Calculated properties

Crystal  Space group  Method  Result
Fr2La6N2Te7  C2/m  r2SCAN+rVV10  average Bader volume of Fr 47.3 Å^3; average Bader volume of La 23.3 Å^3; average Bader volume of N 17.2 Å^3; average Bader volume of Te 52.9 Å^3
Cs₂AgCrCl₆  P-3m1  r2SCAN+U+rVV10  formation energy per atom -1.68 eV per atom
C13H8Br2O  Ccc2  r2SCAN+rVV10  conduction-band effective mass 7.10 mₑ
Zr₃N₂  P-3m1  r2SCAN meta-GGA  Fermi-level DOS projected onto Zr 4d orbitals (per eV per Zr atom) 0.73; Fermi-level DOS projected onto N 2p orbitals (per eV per N atom) 0.095